Calculated properties

Q: What does r2SCAN+U give for Tl$_2$CoFeO$_6$ in No. 146?
A: The electron band mass is 0.34 m0.

Task: estimate the r²SCAN result for Rh$_4$Hg$_3$Sn in No. 229.
Answer: heat of formation -0.06 eV atom⁻¹

Q: What does r²SCAN give for TaBeB in No. 47?
A: The D$_{calc}$ is 11.22 g/cm3, the energy relative to the most stable decomposition products is 56 meV atom⁻¹, the atomization energy per atom is 6.65 eV atom⁻¹ and the D(E$_F$) is 0.08 per eV per atom.

Q: What does Boltzmann equation in r2SCAN+rVV10 give for Tm2PtO2S2Cl2 in P-3m1 (temperature: 300)?
A: The r2SCAN BTE lattice thermal conductivity at 300 K, averaged over x, y and z is 36.63 W/(m K), the lowest principal lattice thermal conductivity at 300 K from the phonon Boltzmann equation with r2SCAN force constants is 1.09 W/(m K), the ratio of the largest to the smallest principal lattice thermal conductivity at 300 K in r2SCAN with van der Waals interactions is 49.7, the mean phonon Γ/ω (r2SCAN+vdW, 300 K) is 0.7 % and the proportion of κ$_L$ due to wave-like phonon tunnelling at 300 K (Boltzmann equation, r2SCAN) is 0.0 %.